Simulation summary

[TASK] W vacancy near the interface of amorphous HfO₂ on monolayer WSe₂, 3.2 Å deep in single-layer WSe₂ (interface 1), Se-coordinated site, CN = 6 (remark: one site in one model; a metastable level in HSE06; the carrier is trapped on other atoms nearby; not converged with the cell's size; a broken-symmetry spin state; the same calculation in HSE06 missed its lab check): -3/-4 transition energy above the valence-band top of single-layer WSe₂ = 0.90 eV
[HSE06 ΔSCF] HfO2/SiO2 on Si(110), O atom (bonded to 2 Si at 1.62 to 1.65 Å with an angle of 140°; 4.4 Å from the defect's centre; 0.6 Å into the amorphous SiO2 from the Si/SiO2 interface at the channel's lower face) at interstitial H (charge -1; 0.6 Å into the amorphous SiO2 from the SiO2/HfO2 interface nearest the channel's lower face) in a stack (remark: atoms' shifts narrowly missed their lab check; one small model of the interface): O 1s core-level shift relative to the mean binding energy inside the defect-free amorphous SiO₂ on the channel's upper face = -0.97 eV
[r2SCAN+rVV10] a-SiO₂ (normal density, bond-switching model), one HF molecule, lowest-energy solute site in one amorphous cell, centred 2.63 Å from the nearest atom of the solute-free host, minimum solute–host separation r(H–O) = 1.70 Å (remark: not checked against measurements; the glass is a bond-switching model): solution energy (relative to the free gas, negative if bound) = -0.60 eV, solution-energy zero-point correction ΔE_ZPE = 0.07 eV
[HSE06] α-gallium nitride, Au on the Ga site (AuGa), charge 0, spin 1, about Cs symmetry, nucleus: N with 3 Ga at 1.93 to 1.95 Å and 1 Au at 2.20 Å, 2.2 Å from the atom with the most spin, mean of 2 alike (remark: the ground state is unsure): nitrogen-14 hyperfine interaction tensor eigenvalue closest to zero = 7.14 MHz, principal component of A(¹⁴N) with the second-largest magnitude = 8.28 MHz, largest-magnitude principal component of the nitrogen-14 hyperfine interaction = 37.4 MHz, core contribution to A_iso(¹⁴N) = -10.5 MHz
[LAK on r2SCAN geometries] amorphous In-Zn mixed oxide with a molar In-to-Zn ratio of 5:1, O atom (bonded to 3 In and 1 Zn; 3.66 Å from the defect) at an O vacancy holding one H (charge +1; as H on metal; the missing O was bonded to 2 In and 2 Zn; nearest metals Zn at 1.9 Å, In at 2.2 Å, In at 2.3 Å, Zn at 2.7 Å and In at 3.8 Å) (remark: such values missed their lab check; a learned potential made the glass): ¹⁷O C_Q = 1.49 MHz
[LAK on r2SCAN geometries] am-In₂O₃, O atom (bonded to 4 In; 3.39 Å from the defect) at an O vacancy with one H 2.6 Å away (charge -1; as H on metal; the missing O was bonded to 4 In; the metals nearest to the vacant site are In at 1.8 Å, In at 2.1 Å, In at 2.3 Å, In at 3.0 Å and In at 3.9 Å) (remark: such values missed their lab check; a learned potential made the glass; it may ionize in a larger cell; metals trap two of the electrons, and in HSE06 such forms are almost never as stable as charge +1): ¹⁷O C_Q = 2.40 MHz
[HSE06 on r2SCAN geometries] Se-substituted Si₃Ge (P-4m2, 6.25% of Ge atoms replaced, dopant density 7.5×10²⁰ cm⁻³), ordered-alloy model without spin-orbit coupling, periodic arrangement of neutral dopant atoms, undoped bulk r2SCAN cell dimensions (remark: not checked against measurements; its carriers are neither clearly free nor bound): ΔEV on doping (host-core aligned) = -0.096 eV, valence-band-edge spectral weight after doping = 97 %, VBM weight on Se = 1.9 %
[LAK on r2SCAN geometries] amorphous Ga-Zn mixed oxide with a molar Ga-to-Zn ratio of 2:1, Zn atom (bonded to 3 O; to 4 O without the defect; 2.70 Å from the defect) at an O vacancy (charge +2; the missing O was bonded to 2 Ga and 2 Zn; nearest metals Ga at 2.2 Å, Zn at 2.4 Å, Ga at 2.4 Å, Zn at 2.7 Å and Zn at 2.8 Å) (remark: such values missed their lab check; a learned potential made the glass): ⁶⁷Zn NMR quadrupolar coupling parameter C_Q = 55.7 MHz